Computed values

| Compound | Symmetry | System | Method | Ionization potential [eV] |
|---|---|---|---|---|
| SrRh<sub>2</sub>(P<sub>2</sub>O<sub>7</sub>)<sub>2</sub> | P-1 | (-112) slab, O-terminated, with half a layer of O and O beneath, from the bulk band edges | HSE06 | 7.8 |